| compound | symmetry | case | theory | result |
|---|---|---|---|---|
| monoclinic Na2LiRh3O6 | No. 12 | (010)-oriented surface, t_film = 4.7 Å | PBE | calculated band gap 0.00 eV |
| rock-salt NbC | - | (001)-oriented surface, t_film = 6.7 Å | PBEsol | density of states N(E) averaged over approximately E_F ± 0.2 eV 0.418 states/eV per atom |
| rhombohedral NiFe | No. 166 | (11-20)-oriented surface, t_film = 7.4 Å | EAM (force field) | surface energy γ 1.85 J/m2 |
| Si5C | P3m1 | (11-20) surface, 5.4 Å film | PW91 | calculated band gap 0.00 eV |
| orthorhombic HfTi3O8 | No. 21 | neutral oxygen vacancy defect (VO) (site 1 of 3), 36-site supercell, all Δμ = 0 relative to the elemental phases | PBEsol | energy of formation 5.66 eV |
| monoclinic Fe3Ni2 | No. 12 | (100)-oriented surface, t_film = 5.7 Å | MACE-MPA-0 (machine-learned potential) | surface energy γ 2.15 J/m2 |
| rhombohedral Ga4AlSb5 | No. 160 | (11-20)-oriented surface, t_film = 4.3 Å | PBEsol | ionization potential 4.89 eV |
| orthorhombic Al5PAs4 | No. 44 | (100)-oriented surface, t_film = 6.0 Å | RPBE | ionization potential 5.12 eV |
| CoAuInBi | Pmn21 | (010) surface, 7.1 Å film | PBEsol | density of states N(E) averaged over approximately E_F ± 0.2 eV 0.875 states/eV per atom |
| monoclinic MgGeO3 | No. 12 | (001)-oriented surface, t_film = 17.8 Å | PBE | electron affinity (EA) 4.55 eV |
| Ge5STe4 | Cm | (010) surface, 4.1 Å film | LDA | ionization potential 4.72 eV |
| trigonal Mo2S3Se | No. 156 | neutral sulfur vacancy defect (VS) (site 3 of 3), 24-site supercell, all Δμ = 0 relative to the elemental phases | r²SCAN+D3(BJ)-ATM | energy of formation 3.47 eV |